{"compound": "an As dangling bond (backed by one Al, one Ga and one In) near the interface of Al2O3 on As-terminated In0.5Ga0.5As(001)", "system": "0.8 Å into the In0.5Ga0.5As from interface 2, the lower As-terminated (001) face of In0.5Ga0.5As against Al2O3", "method": "DFT-r2SCAN", "remark": "one site in one model; shallow levels aren't counted; the defect moves or rebonds away from this site", "lowest-energy charge state with the Fermi level at the In0.5Ga0.5As valence band edge [e]": 1, "q (EF at In0.5Ga0.5As CBM) [e]": -1}